Simulation summary

Calculations on the etch step *Al + *OH + HBr(g) → *Al-Br + H2O(g) (HBr turning OH into H2O; once the site has reacted with 1 HBr) on α-Al$_2$O$_3$ (0001) surface without adsorbates (1.37 nm² cell) with rev-vdW-DF2//r²SCAN+rVV10 (remark: not checked against measurements; the barrier may be largely the molecule's release from another site) yield an activation barrier relative to the adsorbed reactants of 0.57 eV, an E$_{TS}$ (relative to separated reactants) of -0.36 eV, a reverse activation energy relative to the adsorbed products of 0.62 eV and an overall activation energy (maximum energy rise from any state to any later state, desorption included) of 1.44 eV.
Calculations on the etch step (*Si)2SiF2 → the surface without it + SiF2(g) (SiF2 leaving; once the site has reacted with 1 F2) on mono-F-terminated Si(100)-(2×1) (one F bonded to each dimer atom) (1.18 nm² cell) with r²SCAN+rVV10 (remark: this method missed its lab check on barriers; the saddle may be that of another motion) yield an energy barrier of 2.97 eV, a reverse activation energy from the adsorbed products of 0.15 eV and an overall energy barrier, desorption included (largest energy rise from any state to any later state) of 3.32 eV.